First-principles data

compound & case & method & remark & result \\
\hline
5-layer stack of WS2 in AbA BcB CaC AbA CaC stacking & stacking order: bottom → top, anions: uppercase & r2SCAN+rVV10 & not checked against measurements & conduction band minimum at K relative to the top vacuum level -4.098 eV; fraction of the CBM state localized on layer 1 from the bottom 100 %; fraction of the CBM state localized on layer 2 from the bottom 0.00 %; fraction of the CBM state localized on layer 3 from the bottom 0.00 %; fraction of the CBM state localized on layer 4 from the bottom 0.00 %; fraction of the CBM state localized on layer 5 from the bottom 0.00 % \\
a 5-layer stack of WSe2 in AbA CaC BcB CbC BcB stacking & sites lettered from the bottom, anions in capitals & rev-vdW-DF2 with spin-orbit coupling & not checked against measurements & EC − E_vac,top at 0.56 of the Γ→K path -4.086 eV; fraction of the CBM state localized on layer 1 from the bottom 6 %; fraction of the CBM state localized on layer 2 from the bottom 23 %; fraction of the CBM state localized on layer 3 from the bottom 43 %; fraction of the CBM state localized on layer 4 from the bottom 18 %; fraction of the CBM state localized on layer 5 from the bottom 10 % \\